Computed values

With harmonic transition-state theory on optB88-vdW//rev-vdW-DF2, we obtain for the decomposition of adsorbed Co(CH2CHCH2)(CO)3 to adsorbed Co(CH2CHCH)(CO)3 and adsorbed H on silicon-terminated CoSi2(111) with 16.1 preadsorbed silicon atoms per square nanometer (periodic surface cell of 1.49 square nanometres) (remark: the same calculation in rev-vdW-DF2 missed its lab check on clean surfaces' barriers; the barrier may be too low, as DFT didn't follow the whole path; may be too fast, as any rise to the separated fragments isn't counted) a log₁₀ of the forward rate constant k_f (s⁻¹) at 200 °C of 7.2, a log₁₀ of the forward rate constant k_f (s⁻¹) at 300 °C of 8.3, a log₁₀ of the forward rate constant k_f (s⁻¹) at 400 °C of 9.0 and a log10 of the fraction of gas-phase collisions with the surface that lead to reaction at 300 °C of -1.2.
Calculations on a C atom (bonded to 3 H and Si; C-Si 1.85 Å) of intact adsorbed SiMe3(NHSiMe3) on dehydrated amorphous SiO2 with strained, exposed Si sites and 1.4 free OH/nm² (surface coverage 0.69 nm⁻²) with r2SCAN ΔSCF on r2SCAN+rVV10 geometries (remark: not checked against measurements; one small patch, and a learned potential made the glass; the surface is metastable, as it has a lower form) yield a core-level C 1s binding-energy shift (relative to C bonded to 3 H and Si in gaseous SiMe3(NHSiMe3)) of 0.28 eV.
With optB88-vdW//rev-vdW-DF2, we obtain for dissociation of adsorbed Al(CH3)Cl2 into adsorbed AlCl2 and CH3 on the (101) surface of θ-CuAl2, Al/Cu-terminated (remark: this method puts whole depositions too far uphill) a Δ_rE for separately adsorbed species of 0.23 eV.
With RPBE//rev-vdW-DF2, we obtain for adsorbed PH2 on Rh(100) (remark: the same calculation in rev-vdW-DF2 missed its lab check) a formation energy relative to PH3(g) and H2(g) of -1.56 eV.
Calculations on P hopping between interstitial positions in Ni (space group Fm-3m) (FM) with PBEsol + harmonic transition-state theory on rescaled RPBE geometries and vibrations (remark: not checked against measurements; most of the impurity would be trapped at vacancies, so a measured diffusivity would be lower) yield a log10 of the diffusion coefficient in m²/s at 100 °C of -20.0, a log10 of the diffusion coefficient in m²/s at 400 °C of -13.6, a log10 of the diffusion coefficient in m²/s at 800 °C of -10.6, an Arrhenius activation energy E_a of diffusion at 400 °C of 1.07 eV and a log₁₀[D₀/(m² s⁻¹)] at 400 °C of -5.5.
Calculations on the ligand transfer F* + Zn(C2H5)2 → C2H5* + ZnF(C2H5), which hands C2H5 to the added Zr atom (originally bonded to 6 F) on β-ZrF4(100) with one ZrF4 adunit (in-plane supercell area: 1.54 nm2) with transition-state theory on ωB97M-V//r2SCAN+rVV10 (remark: r2SCAN+rVV10 missed its lab check on barriers; a lower path may exist; the products lie above the transition state) yield a log10 k (k in s⁻¹) at 150 °C, starting from the adsorbed state of 10.5, a log10 k (k in s⁻¹) at 250 °C, starting from the adsorbed state of 10.8 and a log10 k (k in s⁻¹) at 350 °C, starting from the adsorbed state of 11.1.
With PBEsol, we obtain for a kink in the step along [1-10] on the (110) surface of Cu (space group Fm-3m) (unreconstructed, from the vicinal (15 17 -3) surface with kinks 7.6 Å apart and terraces 9.5 Å wide) (remark: the same calculation in r2SCAN+rVV10 missed its lab check; not converged with the slab's thickness or the k-mesh) an average thermal kink spacing estimated at 25 °C for non-interacting kinks of 100 nm.
Calculations on a regular Si-O bond near the interface of HfSiO4 on Si(001) (0.1 Å into the Si from interface 1, the upper (001) face of Si against HfSiO4, total charge 0, reaction: Si-O + HF → Si-F + H-O) with r2SCAN (remark: one path at one site in one model; not checked against measurements) yield an activation energy of the forward reaction of 1.62 eV.